DFT results

We ran a fit to the RPA's screening (on r²SCAN's bands) on YS2 [P21/c] and found that its inverse screening length is 1.33 Å⁻¹. We ran DFT-r2SCAN on Y2BiO2 (yttrium bismuth oxide) [I4/mmm, No. 139] and found that its mass density is 6.89 g/cm3, its energy above the convex hull of competing phases is -62 meV per atom, its cohesive energy is 6.18 eV per atom and its DOS(EF) is 0.12 per eV per atom.